Calculated properties

Compound & System & Theory & Remark & Result \\
\hline
amorphous SiO2 with 4.1×10¹⁴ OH/cm² & reaction O-H* + Ru(tmm)(CO)3 → O-Ru(CO)3(tmm·H)* (Ru(tmm)(CO)3 = tricarbonyl(trimethylenemethane)ruthenium) at a full inhibitor layer of 1,3-diisopropylimidazol-2-ylidene (bound by IiPr + H* → C9H17N2*; 0.7 per nm²), surface cell area 1.45 nm² & rev-vdW-DF2//r2SCAN+rVV10 & not checked against measurements; one patch of a glass that a learned potential made; the slab has a lower form & ETS − E(separated reactants) 0.45 eV; ΔE‡ (from the adsorbed state) 1.05 eV; inhibitor-induced shift in transition-state energy (inhibited minus uninhibited surface, each at its best site) 0.22 eV; final-state energy with products adsorbed, relative to reactants at infinite separation -0.65 eV \\
pristine (100) surface of TiN & reaction C2F3O2* → C2F3O* + O* at a full inhibitor layer of CF3COOH (bound by CF3COOH → C2O2F3* + ½ H2; 5.6 per nm²), surface cell area 1.78 nm² & rev-vdW-DF2//r2SCAN+rVV10 & r2SCAN+rVV10 missed its lab check on layers' densities and losses; the products may lie far above their lowest places & energy change of reaction, with the products still adsorbed 2.50 eV \\
bare Ru(0001) & reaction [C8H17O3P]H* + RuO4 → [C8H17O3P]ORuO2(OH)* at a full inhibitor layer of octylphosphonic acid (bound by OctPO3H2 → PC8H18O3* + ½ H2; 5.7 per nm²), 1.57 nm² cell & rev-vdW-DF2//r2SCAN+rVV10 & not checked against measurements & ETS − E(separated reactants) 0.61 eV; ΔE‡ (from the adsorbed state) 1.43 eV; final-state energy with products adsorbed, relative to reactants at infinite separation -1.06 eV \\
a-HfO2 surface covered with fluorine at 6.7 atoms/nm² & reaction MoO2Cl2 → MoO2Cl* + Cl* (with one of the surface's O pulled off it and onto the Mo in the product's settled form), surface cell area 1.19 nm² & rev-vdW-DF2//r2SCAN+rVV10 & r2SCAN+rVV10 missed its lab check on barriers; one patch of a glass that a learned potential made; the slab has a lower form & ETS − E(separated reactants) -0.54 eV \\